Ba3EuNb2O9 [P-3m1]
functional: r2SCAN meta-GGA
Ba 5d projected DOS at the Fermi level (states/eV per Ba atom): 0.025
Eu 5d projected DOS at the Fermi level (states/eV per Eu atom): 0.096
Eu 4f projected DOS at the Fermi level (states/eV per Eu atom): 3.16
Nb 4d projected DOS at the Fermi level (states/eV per Nb atom): 0.31
O 2p projected DOS at the Fermi level (states/eV per O atom): 0.017

Sn₃PdLa₃Ge₂ [P6̄2m]
functional: r2SCAN meta-GGA
Ge 4p projected DOS at the Fermi level (states/eV per Ge atom): 0.30

SnAl₂Pt₇ [I4/mmm]
functional: r2SCAN meta-GGA
Pt 5d projected DOS at the Fermi level (states/eV per Pt atom): 0.33
Al 3p projected DOS at the Fermi level (states/eV per Al atom): 0.18
Sn 5s projected DOS at the Fermi level (states/eV per Sn atom): 0.067
Sn 5p projected DOS at the Fermi level (states/eV per Sn atom): 0.25

Au₂IrCa₆ [P2₁/c]
functional: r2SCAN meta-GGA
Ca 3d projected DOS at the Fermi level (states/eV per Ca atom): 0.33
Ir 5d projected DOS at the Fermi level (states/eV per Ir atom): 0.12
Au 5d projected DOS at the Fermi level (states/eV per Au atom): 0.024

AgMgBaSb₂ [I4̄m2]
functional: r2SCAN+rVV10
Ba 5d projected DOS at the Fermi level (states/eV per Ba atom): 0.22
Ag 4d projected DOS at the Fermi level (states/eV per Ag atom): 0.10
Sb 5s projected DOS at the Fermi level (states/eV per Sb atom): 0.026
Sb 5p projected DOS at the Fermi level (states/eV per Sb atom): 0.66

Ba2TaNbO6 [Fm-3m]
functional: r2SCAN meta-GGA
Ba 5d projected DOS at the Fermi level (states/eV per Ba atom): 0.061
Ta 5d projected DOS at the Fermi level (states/eV per Ta atom): 0.70
Nb 4d projected DOS at the Fermi level (states/eV per Nb atom): 1.59
O 2p projected DOS at the Fermi level (states/eV per O atom): 0.065

Al₃Zn₃Sc₂ [Amm2]
functional: r2SCAN meta-GGA
Sc 3d projected DOS at the Fermi level (states/eV per Sc atom): 0.71
Zn 3d projected DOS at the Fermi level (states/eV per Zn atom): 0.014
Al 3p projected DOS at the Fermi level (states/eV per Al atom): 0.28

PdCa₃N [Pmma]
functional: r2SCAN meta-GGA
Ca 3d projected DOS at the Fermi level (states/eV per Ca atom): 0.19
Pd 4d projected DOS at the Fermi level (states/eV per Pd atom): 0.096
N 2p projected DOS at the Fermi level (states/eV per N atom): 0.10

Au₃Sr₅Ba [P2/m]
functional: r2SCAN meta-GGA
Ba 5d projected DOS at the Fermi level (states/eV per Ba atom): 0.78
Sr 4d projected DOS at the Fermi level (states/eV per Sr atom): 0.51
Au 5d projected DOS at the Fermi level (states/eV per Au atom): 0.019

Cu₄Pt₂Pd₃ [C2/m]
functional: r2SCAN meta-GGA
Pd 4d projected DOS at the Fermi level (states/eV per Pd atom): 0.66
Pt 5d projected DOS at the Fermi level (states/eV per Pt atom): 0.74
Cu 3d projected DOS at the Fermi level (states/eV per Cu atom): 0.28

PdCoTi₂ [P4/mmm]
functional: r2SCAN meta-GGA
Ti 3d projected DOS at the Fermi level (states/eV per Ti atom): 1.36
Co 3d projected DOS at the Fermi level (states/eV per Co atom): 0.29
Pd 4d projected DOS at the Fermi level (states/eV per Pd atom): 0.32

La3Rh [Pnma]
functional: r2SCAN meta-GGA
La 5d projected DOS at the Fermi level (states/eV per La atom): 0.98
La 4f projected DOS at the Fermi level (states/eV per La atom): 0.090
Rh 4d projected DOS at the Fermi level (states/eV per Rh atom): 0.24